α-WB (I41/amd) by r²SCAN (remark: without LO-TO splitting) → highest zone-center phonon frequency 648 cm⁻¹